{"formula": "fluorinated wurtzite-phase ZnO(10-10) carrying 11.9 F/nm²", "case": "surface Zn atom (bonded to 2 F and O, and to Cl of the adsorbate; 1.3 Å below the adsorbate-free surface's top heavy atom) beside reacted HCl (split into Cl (on Zn) and H (on O)), adsorbate coverage of 0.75 per nm²", "xc": "HSE06 ΔSCF on r2SCAN+rVV10 geometries", "remark": "its lab check passed, but had no case like this; the surface is metastable, as it has a lower form; its calibration, in a metal, may not carry over; other products may be lower", "Zn 2p3/2 binding energy (referenced to the vacuum level of the adsorbate-free surface, calibrated to one measured line) [eV]": 1029.11}